DFT results

Formula	Space group	System	Theory	Remark	Result
Si0.5Ge0.5(100)-2×1 surface with one chlorine atom bonded to each end of every dimer	-	SiHCl3 adsorbed, 1.22 nm² supercell, gas pressure 10 Pa	transition-state theory on optB88-vdW//r2SCAN+rVV10	not checked against measurements; one random arrangement of the alloy	log10(equilibrium coverage) of the molecularly adsorbed species at 250 °C, as a fraction of sites and with reactions neglected -9.1
rutile GeO2	P4_2/mnm	substitutional Cu on the Ge site (Cu(Ge)), charge -1, spin 1, about D2h symmetry, nucleus: O with 2 Ge at 1.84 to 1.86 Å and 1 Cu at 1.94 Å, 1.94 Å from the atom with the most spin, mean of 4 alike	r2SCAN on HSE06 geometries	in a test radical the isotropic part was over 25% off the all-electron value	isotropic ¹⁷O HFCC -34.7 MHz; ¹⁷O axial hyperfine parameter b with A∥ = a + 2b -12.6 MHz
gas-phase dissociation Ru(chd)(CO)2 → Ru(chd)(CO) + CO	-	chd: 1,3-cyclohexadiene	ωB97M-V//ωB97X-D3(BJ)	not checked against measurements	D_0 1.75 eV
gas-phase RhCl3 + SiCl3 abstraction product complex before separation into RhCl2 and SiCl4	-	total electron spin 1/2	r2SCAN-D4//ωB97X-D3(BJ)	not checked against measurements; a ground state's spin is unsure	H(298 K) − ΣH(free reactants, 298 K) -250.2 kJ mol⁻¹
gas-phase reaction SiH3(NMe2) → SiH3 + NMe2	-	-	PBE0-D3(BJ)	-	Si-N internuclear distance to the outgoing ligand in the undissociated reactant 1.717 Å; total Wiberg-Mayer bond index to the leaving ligand 0.89; relaxed force constant of the bond that breaks 412 N/m; net Bader charge on the leaving group in the reactant -0.77 e; electronic bond dissociation energy without fragment relaxation 374 kJ mol⁻¹
LiSr2Ge3	Fmmm	r2SCAN structure, axes a < b < c	HSE06 + Boltzmann transport with a constant relaxation time	the same calculation in r2SCAN missed its lab check on Hall coefficients for a constant mean free path; the mean Hall coefficient's sign depends on the scattering that is assumed; so anisotropic that a polycrystal's value can lie far from the mean	ordinary low-field Hall coefficient RH for B ∥ a at 295 K (negative for electrons) -4.58 ×10⁻¹⁰ m³/C; normal Hall coefficient at 295 K (low field along b, negative for n-type conduction) -20.0 ×10⁻¹⁰ m³/C; low-field ordinary RH (295 K, H ∥ c) 44.6 ×10⁻¹⁰ m³/C; ordinary ⟨RH⟩ (295 K, B → 0, orientation average) 6.67 ×10⁻¹⁰ m³/C
Al3Ti	I4/mmm	cleavage fracture on (001) planes, D022 structure, cut between atomic planes 2.14 Å apart, with Al outermost on one side and Ti and Al on the other	r2SCAN+rVV10 on r2SCAN geometries	not checked against measurements; r2SCAN probably overstates the clean faces' magnetism	Griffith work of fracture after relaxation in a 1×1 in-plane cell (both fracture surfaces together) 3.82 J/m²; unrelaxed work of separation (both surfaces combined) 4.26 J/m²; ideal cleavage strength (rigid separation, estimated at the opening where the r2SCAN stress peaks) 24.7 GPa
Ru	P63/mmc	adsorbed atomic Cl on the (0001) surface, unreconstructed, with the B step (close-packed, with a triangular microfacet), on the vicinal (01-19) surface with terraces 10.5 Å wide on average, between A and B steps in turn, one Cl per 8.1 Å of step	RPBE on rescaled PBEsol geometries	not checked against measurements; a single point with large forces left, so relaxing it would change the energy	E_terrace − E_step (total energies at the most stable site of each kind, positive if the step is preferred) 0.24 eV; change in step line energy upon Cl segregation from the terrace to the step edge -30 meV/Å; log10 of the step-to-terrace site occupancy ratio (most stable site of each, dilute Boltzmann estimate at 25 °C) 4.1; log10 of the step-to-terrace site occupancy ratio (most stable site of each, dilute Boltzmann estimate at 200 °C) 2.6; log10 of the step-to-terrace site occupancy ratio (most stable site of each, dilute Boltzmann estimate at 400 °C) 1.8
Ga2O3 with an amorphous structure	-	Ga atom (bonded to 6 O at 1.93 to 2.24 Å), sample 2, generated by quenching, no defect introduced	r2SCAN with semicore states	such values missed their lab check; a learned potential made the glass	quadrupole interaction constant C_Q of the ⁷¹Ga nucleus -10.7 MHz
wurtzite AlN with Mg on 16.7% of the cation sites and Zr on 16.7% of the cation sites	-	(0001) film at -1% biaxial strain, one quasi-random Al32Mg8Zr8N48 cell	r2SCAN+rVV10	this method missed its lab check	ε∞,⊥ 4.93; ε∞ (E ∥ c) 5.14
Ga/V co-substituted Pca2₁ Hf0.5Zr0.5O2 (Ga on 9.38% of cation sites, V on 9.38% of cation sites)	-	no applied stress, one SQS realization with cell contents Hf13Zr13Ga3V3O64	DFT-PBEsol	not checked against measurements	mean high-frequency relative permittivity 5.62
the aqueous conversion of [Ga(C6H5O7)(OH)(H2O)2]⁻ (octahedral, singlet, ligand bound by 1 alcohol O and 2 carboxyl O, protonated at carboxyl O) to [Ga(C6H6O7)(OH)2]⁻ (tetrahedral, singlet, ligand bound by 1 alcohol O and 1 carboxyl O, protonated at carboxyl O ×2)	-	balanced by liquid water; ligand, in any protonation state: citrate	LC-ωPBE-D3(BJ)/SMD//B3LYP-D4 with no outer waters	not checked against measurements	standard ΔG at 25 °C 1.1 kJ mol⁻¹
cerium-doped Hf0.5Zr0.5O2, antipolar orthorhombic phase (Pbca), dopant concentration 6.25% of cation sites	-	-2% biaxial strain relative to the polar phase's (111) plane, lowest-energy orientation for this phase, one Hf15Zr15Ce2O64 SQS cell	r2SCAN+rVV10	-	cell volume normalized per cation site 33.03 Å3; mean of the two in-plane normal stresses (positive in tension) -8.0 GPa
elementary step *HCl → *Cl + *H on the Al-terminated (110) surface of Al3Ta	-	-	harmonic transition-state theory on optB88-vdW//rev-vdW-DF2	the same calculation in rev-vdW-DF2 missed its lab check on barriers	log10 of the forward rate constant in s⁻¹ at 200 °C 11.2; log10 of the forward rate constant in s⁻¹ at 300 °C 11.3; log10 of the forward rate constant in s⁻¹ at 400 °C 11.5; reactive sticking coefficient at 300 °C (log10) -0.3
GaN	P63mc	basal 90° Shockley partial, Burgers vector 1/3⟨1-100⟩, line along ⟨11-20⟩, glide plane (0001), lowest core structure found, dipole array with cores 15 Å apart	DFT-r2SCAN	not checked against measurements	d_min(Ga-N) at the Ga core 1.86 Å; maximum Ga–N bond length at the Ga core 2.12 Å; length of the Ga-Ga bond at the Ga dislocation core 2.62 Å
an isolated pair of neutral V and Au atoms	-	lowest electronic state found, positive if the Au end is positive	scalar-relativistic r2SCAN	-	μ at 0.7 Å separation -3.05 D; μ at 0.8 Å separation -2.73 D; μ at 0.9 Å separation -2.80 D; μ at 1 Å separation -3.06 D; μ at 1.1 Å separation -3.34 D; μ at 1.2 Å separation -3.56 D
first intermediate of the wet-etch step in which aqueous HF breaks the Si-N bond of the silicon nitride cluster Si(NH2)(OH)2-NHSiH3	-	3 further explicit waters, etchant at 1 mol/L, associative path; at this point: adduct	ωB97M-V/SMD//B3LYP-D4	-	Wiberg index of the scissile Si–N bond to the leaving group 0.76; IAO charge on the central Si atom 1.86 e; IAO charge on the leaving N -1.19 e; Wiberg bond index (WBI) for the new Si-F bond 0.49
BCl3 adsorbed on W(110)	-	-	RPBE//rev-vdW-DF2	the same calculation in rev-vdW-DF2 missed its lab check on binding energies	harmonic-oscillator adsorption free energy at 10 Pa, 200 °C 0.37 eV; harmonic-oscillator adsorption free energy at 10 Pa, 300 °C 0.62 eV; harmonic-oscillator adsorption free energy at 10 Pa, 400 °C 0.87 eV
the gas-phase dissociation CF3CF2CHF2⁻ (much stretched) → CHF2CF2 + CF3⁻	-	parent molecule: 1,1,1,2,2,3,3-heptafluoropropane	ωB97M-V//ωB97X-D3(BJ)	not checked against measurements; the ion is at best metastable	ΔE of dissociation at 0 K 2.03 eV
the gas-phase dissociation Ni(CO)2(PH3)⁺ → Ni(CO)(PH3) + CO⁺	-	-	ωB97M-V//ωB97X-D3(BJ)	not checked against measurements; unsure, as CCSD(T) disagrees; the double hybrid and the other functionals disagree	ΔE of dissociation at 0 K 8.68 eV
Si	-	Y interstitial defect (Y(i)), charge +2, spin 1/2, about C3v symmetry, nucleus: Si with 4 Si at 2.31 to 2.35 Å, 4.86 Å from the atom with the most spin	r2SCAN on HSE06 geometries	-	N↑ − N↓ in the atom's Voronoi cell 0.000 electrons
wurtzite AlN with Be on 12.5% of the cation sites and Hf on 12.5% of the cation sites	-	stress-free, one quasi-random Al36Be6Hf6N48 cell	r2SCAN+rVV10	-	effective coordination number of N 3.9; mean bond length of nitrogen atoms 1.898 Å
amorphous In-Zn-O with In:Zn = 2:1	-	O atom (bonded to 4 In; 3.41 Å from the defect) at interstitial H (charge -1; as H on metal; nearest metals In at 1.9 Å, In at 2.1 Å, In at 3.6 Å, In at 3.7 Å and In at 3.8 Å)	LAK on r2SCAN geometries	such values missed their lab check; a learned potential made the glass; usually not the lowest form at this charge	¹⁷O quadrupolar coupling constant C_Q 2.25 MHz
amorphous SiO2 surface with an OH density of 4.1 nm⁻²	-	reaction Mo(CO)6 → Mo(CO)5* + CO at a full inhibitor layer of 1,3-dimethylimidazol-2-ylidene (bound by IMe + H* → C5H9N2*; 0.7 per nm²), 1.45 nm² supercell	ωB97M-V//r2SCAN+rVV10	not checked against measurements; an unconfirmed saddle; one patch of a glass that a learned potential made; the slab has a lower form	ΔETS (vs. separated reactants) 0.54 eV; activation barrier from the adsorbed state 1.19 eV; ΔETS = ETS(with inhibitor) − ETS(without inhibitor), best site on each surface 0.33 eV